Calculated properties

1. isolated neutral Ti–Fe atom pair, lowest-energy state found, zero impact parameter, as a function of c.m. collision energy: scalar-relativistic Hartree-Fock (remark: not checked against measurements) classical turning point at 10 eV 1.479 Å, classical turning point at 30 eV 1.147 Å, classical turning point at 100 eV 0.889 Å, classical turning point at 300 eV 0.691 Å, classical turning point at 1000 eV 0.508 Å, classical turning point at 3000 eV 0.3412 Å
2. InGaZnO₄ in a low-density amorphous state at 4.75 g/cm³, O atom (bonded to 1 In, 1 Ga and 1 Zn; 3.07 Å from the defect) at an O vacancy holding two H (charge +2; as one H on metal and a hydroxyl; the missing O was bonded to 2 In and 1 Ga; nearest metals Ga at 1.7 Å, In at 2.0 Å, In at 2.3 Å, In at 3.6 Å and Zn at 4.6 Å): DFT-r2SCAN (remark: such values missed their lab check; a learned potential made the glass) NQCC C_Q for ¹⁷O 5.17 MHz, EFG tensor asymmetry 0.39
3. amorphous In-Ga-Zn oxide (In:Ga:Zn = 3:1:2), In atom (bonded to 6 O at 2.05 to 2.30 Å), defect-free, quenched sample 2: LAK on r2SCAN geometries (remark: such values missed their lab check, which had only other elements; a learned potential made the glass) ¹¹⁵In NQCC (C_Q) -237 MHz
4. parallel-plate capacitor of wurtzite-type AlN(0001) with both Pd(110) plates grounded, 8 cation layers, mismatch taken up by straining the fcc Pd, abrupt interfaces, no domain walls, layers counted from the electrode the polarization points away from: r2SCAN+rVV10 (remark: not checked against measurements) N(EF) in cation plane 7 0.0091 per eV per cation, N(EF) in cation plane 8 0.013 per eV per cation
5. gaseous WOI2, name: diiodooxotungsten: ωB97M-V//ωB97X-D3(BJ) cation relaxation energy (E_relaxed − E_neutral geometry) -0.12 eV, energy change of the anion on relaxation from the neutral geometry -0.08 eV
6. cyclo-[CH₂CHCHCHCHCH] on Si-terminated Mo₅Si₃(110): rev-vdW-DF2 closest C(ads)–Si(surf) contact 1.95 Å, closest C(ads)–Mo(surf) contact 2.31 Å, closest H(ads)–Mo(surf) contact 2.13 Å, longest C–C bond in the adsorbed species 1.56 Å, C–H bond distance in the adsorbate 1.14 Å
7. dissociative electron attachment to gas-phase VBr yielding Br⁻ and V: PBE0-D3(BJ)//ωB97X-D3(BJ) (remark: not checked against measurements; a ground state's spin is unsure) 0 K thermochemical threshold energy 0.83 eV
8. N on O's site with added F near the interface of amorphous SiO2 on amorphous InGaZnO4 (model 2), 6.4 Å into the amorphous InGaZnO4 from interface 1: DFT-r2SCAN (remark: one site in one model; a metastable level in HSE06; the glass itself may hold the carrier; includes a wider rearrangement of the stack; the same calculation in HSE06 missed its lab check) (+2/+1) charge transition level above the VBM of amorphous InGaZnO₄ 0.27 eV, (+1/0) charge transition level above the VBM of amorphous InGaZnO₄ 1.11 eV
9. SiO₂ on the {0001} faces of 4H-SiC, O atom (bonded to 2 Si at 1.62 to 1.63 Å with an angle of 147°; 3.2 Å from the defect's centre; 3.8 Å into the amorphous SiO2 from the interface at the Si face (0001) of 4H-SiC) at a Si dangling bond (backed by three O) (charge 0; spin moment 1 μB; 4.6 Å into the amorphous SiO2 from the interface at the Si face (0001) of 4H-SiC) in a stack: PBEsol ΔSCF on HSE06 geometries (remark: atoms' shifts narrowly missed their lab check; one small model of the interface) initial-state component of the O 1s binding-energy shift, referenced to the average peak position inside the pristine a-SiO₂ -0.03 eV, final-state term in ΔEB(O 1s), taking the interior mean of the defect-free amorphous SiO₂ as zero -0.14 eV
10. 2-atom Sb nucleus on a W(110) substrate, most stable cluster geometry obtained, surface reaction not included: r2SCAN+rVV10 (remark: this method missed its lab check) binding energy per atom relative to isolated adatoms (positive = bound) -0.12 eV, E_(N−1) + E1 − EN (adsorbed clusters and isolated adatom) -0.23 eV, binding energy per atom relative to free atoms (positive = bound) 4.82 eV
11. NiCl₂(s) [R-3m], etch reaction NiCl2(s) + N2H4(g) → NiCl2(N2H4)(g): r2SCAN+rVV10 ΔE_rxn per atom removed (overall reaction) 1.20 eV
12. V_O defect in amorphous In-Ga oxide, In/Ga = 1/2, simulation cell of 180 atoms, sample ID 8: DFT-HSE06 (remark: a learned potential made the glass; not checked against measurements; the RPA puts such levels lower in energy; corrected for the glass's own relaxation) depth of the thermodynamic transition level ε(+2/0) below the CBM, using the most stable site for each charge -0.16 eV
13. 4H-SiC, interstitial Co (Coᵢ), 4H polytype, charge 0, spin 1/2, about Cs symmetry, nucleus: Si with 4 C at 1.86 to 1.98 Å and 1 Co at 2.24 Å, 2.24 Å from the atom with the most spin: r2SCAN on HSE06 geometries (remark: this charge is never the stable one; the isotropic part lacks core polarization) ²⁹Si a_iso 12.1 MHz, silicon-29 dipolar hyperfine coupling constant (A∥ − A_iso)/2 -0.22 MHz
14. gas-phase reaction AlF₃ + HCOOH → Al(HCOO)F₂ + HF: CCSD(T)//ωB97X-D3(BJ) molar reaction enthalpy ΔrH at T = 298 K -36.4 kJ mol⁻¹
15. AbA CaC AcA-stacked MoSe₂/MoSe₂/WSe₂ heterotrilayer (bottom layer first), sites labeled bottom to top, uppercase for anions and lowercase for cations, strained to the same lattice parameter: rev-vdW-DF2 (remark: not checked against measurements) vertical distance between the adjacent surface atomic planes of layers 1 and 2, counted from the bottom 3.155 Å, vertical distance between the adjacent surface atomic planes of layers 2 and 3, counted from the bottom 3.169 Å
16. gas-phase reaction Cu2(Me-amd)2 → 2 Cu(Me-amd), Me-amd: N,N'-dimethylacetamidinate: PBE0-D3(BJ) (remark: not checked against measurements) reaction enthalpy for dissociation at 298 K 413.1 kJ mol⁻¹, ΔrS at 298 K, 1 bar 227 J/(mol K)
17. ZrO₂ [P4₂/nmc], Ni dopant on a Zr site (NiZr): DFT-HSE06 nearest-neighbor Ni-O distance (charge state -4) 1.95 Å, Ni off-site displacement, q = -4 1.13 Å
18. Ge (Fd-3m) with Sb on 1.85% of the Ge sites (8.1×10²⁰ cm⁻³), periodic array of neutral dopants, at the undoped r2SCAN lattice: DFT-r2SCAN (remark: not checked against measurements; rough, as the carriers share unlike valleys) theoretical band gap change due to dopant-induced lattice strain alone -0.049 eV
19. ferroelectric Pca21-phase ZrO₂ with uncompensated V_O (6.25% of O sites), relaxed lattice, Zr₃₂O₆₀ simulation cell: DFT-HSE06 (remark: not checked against measurements) unit-cell parameter a 5.260 Å, unit-cell parameter b 5.061 Å, unit-cell edge c 5.049 Å
20. Cu2O(100) with 5.6 bridging OH per nm² (a model of copper's native oxide), reaction O-H* + Ru(EtCp)(dmpd) → O-Ru(dmpd)* + EtCpH (Ru(EtCp)(dmpd) = (2,4-dimethylpentadienyl)(ethylcyclopentadienyl)ruthenium), 1.43 nm² cell, gas at 10 Pa: transition-state theory on optB88-vdW//r2SCAN+rVV10 (remark: r2SCAN+rVV10 missed its lab check on sticking probabilities; a higher saddle may lie on the way; crowded by its periodic images; with estimated vibrations) log k (base 10, k in s⁻¹) for the surface reaction from the adsorbed state at 250 °C -4.9
21. hydrolysis of the Ta–N bond by liquid water in the TaO(OH)₂-NHTaO(OH)₂ cluster model of an oxidized tantalum nitride surface, microsolvated by 3 additional waters, hydrolysis in pure water: LC-ωPBE-D3(BJ)/SMD//B3LYP-D4 (remark: this method missed its lab check; includes the metal's uptake of water; the metal may hold too few waters; forms with a further bridge, which can be much lower, were left out) relative Gibbs energy of the pre-reactive complex (25 °C, separated reactants as zero) -116.9 kJ mol⁻¹, transition-state Gibbs energy with respect to the separated reactants (Ta–N scission, 25 °C) -69.9 kJ mol⁻¹, relative free energy of the product complex (PC) at 25 °C, with the sum of the isolated reactants set to zero -133.8 kJ mol⁻¹
22. amorphous In-Ga-Zn oxide (In:Ga:Zn = 3:2:1), O atom (bonded to 3 In; 3.07 Å from the defect) at an O vacancy (charge 0; the missing O was bonded to 2 In, 1 Ga and 1 Zn; nearest metals Zn at 1.7 Å, Ga at 1.7 Å, In at 2.6 Å, In at 3.0 Å and In at 3.7 Å): DFT-r2SCAN (remark: such values missed their lab check; a learned potential made the glass) NQCC C_Q for ¹⁷O 5.08 MHz, EFG tensor asymmetry 0.10
23. Ga₂O₃ with an amorphous structure, metal atom (of those within 4 Å) whose 1s level changes most at an O vacancy (charge +2): LAK ΔSCF on r2SCAN geometries (remark: not checked against measurements; a learned potential made the glass; without the cell's charged background, about 0.2 eV higher per unit of positive charge; some sites aren't minima in HSE06; some sites include a lasting rearrangement of the glass) mean Ga 2p core-level binding-energy shift over 16 Ga sites (relative to the Ga mean in the defect-free film) 0.44 eV, lowest Ga 2p chemical shift from the mean gallium binding energy in the defect-free film (16 sites where the atom is gallium) -0.80 eV, shift in Ga 2p core-electron binding energy (ΔCEBE) from the Ga average of the film without defects, maximum of 16 gallium sites 1.13 eV, site-averaged Ga 2p CLS in 4-fold oxygen coordination (12 sites, site BE minus mean Ga BE in the defect-free film) 0.57 eV, site-averaged Ga 2p CLS in 5-fold oxygen coordination (3 sites, site BE minus mean Ga BE in the defect-free film) 0.34 eV
24. interstitial H near the interface of SiO2 on Si(001) under 1.5% biaxial tension, 8.2 Å deep in the Si from interface 1, bonds to 2 Si at charge +1 vs. 1 Si at charge -1: HISS (remark: one site in one model; the same calculation in HSE06 missed its lab check) trap energy ET − EV for the +1/-1 transition, referenced to the Si valence band 0.96 eV
25. the gas-phase ion-pair formation e⁻ + Ru(Me-amd)2(CO) → Ru(Me-amd)2⁻ + CO⁺ + e⁻, Me-amd: N,N'-dimethylacetamidinato: B2GP-PLYP-D3(BJ)//ωB97X-D3(BJ) (remark: not checked against measurements; the double hybrid and the other functionals disagree; spin-contaminated; an electronic state is unsure) 0 K thermochemical threshold energy 16.45 eV
26. Ru2Si [Pnma], interstitial Ru: r2SCAN + transition-state theory with r2SCAN vibrations (remark: this method missed its lab check on diffusion in compounds; its lowest form is Ru on Si's site plus Si interstitial) lg D of the migrating defect in the [001] direction (c axis), D in cm² s⁻¹, 300 °C -10.7
27. BN [F-43m], La on B's site, neutral, 1e20 defects/cm³: PBEsol (partly with r2SCAN force constants) + T-matrix and Boltzmann transport (remark: the same calculation in r2SCAN missed its lab check; from a small supercell, whose images affect the defect strongly) average inverse relaxation time for phonon-defect scattering at 3 THz (force-constant change ΔK only) 0.79 ns⁻¹, average inverse relaxation time for phonon-defect scattering at 4 THz (force-constant change ΔK only) 2.7 ns⁻¹, average inverse relaxation time for phonon-defect scattering at 6 THz (force-constant change ΔK only) 19 ns⁻¹, average inverse relaxation time for phonon-defect scattering at 8 THz (force-constant change ΔK only) 97 ns⁻¹, average inverse relaxation time for phonon-defect scattering at 12 THz (force-constant change ΔK only) 260 ns⁻¹, average inverse relaxation time for phonon-defect scattering at 16 THz (force-constant change ΔK only) 150 ns⁻¹
28. Sc₃NiSi₃ [C2/m], r²SCAN geometry, b < a < c setting: HSE06 + Boltzmann transport with a constant relaxation time (remark: the same calculation in r2SCAN missed its lab check on Hall coefficients for a constant mean free path) directionally averaged low-field Hall coefficient R0 at T = 295 K 4.17 ×10⁻¹⁰ m³/C
29. amorphous Si3N4 with 4.3 NH2 and 4.3 NH per nm², etch step (*N)3SiF + H2O(g) → (*N)2SiF(OH) + *NH (H2O breaking the Si-N back bond), one Si at the site coordinated before the step to F at 1.59 Å and N at 1.73, 1.76 and 1.78 Å, 1.16 nm² simulation cell: r2SCAN+rVV10 (remark: one patch of a glass that a learned potential made; one site of one small amorphous model; the surface is metastable, as it has a lower form) zero-point energy correction to the activation barrier, relative to the adsorbed state -0.06 eV, ΔZPE of the transition state relative to the separated reactants 0.02 eV, zero-point correction to the adsorption energy before reaction 0.09 eV
30. gaseous Al(PH3)⁺, singlet, cation of: (phosphine)aluminium: ωB97X-D3(BJ) Hirshfeld charge on Al 0.64 e, net charge on coordinated phosphine from Hirshfeld population analysis 0.36 e
31. the reaction Mo(C6H6)2* → Mo(cyclo[CCHCHCHCHCH])(C6H6)* + H* on Mo(110) precovered with 4.6 H per nm², 1.75 nm² cell: optB88-vdW//rev-vdW-DF2 (remark: the same calculation in rev-vdW-DF2 missed its lab check on clean surfaces' barriers; any barrier to entering the layer is left out) ETS relative to the gas-phase reactant -0.98 eV
32. loss of one O atom from adsorbed MoO₂Cl to the surface, forming MoOCl* and O*, on Si-terminated MoSi₂(112) in the tetragonal phase: optB88-vdW//rev-vdW-DF2 (remark: this method puts whole depositions too far uphill; the surface itself rearranges) ΔrE for separately adsorbed species -0.15 eV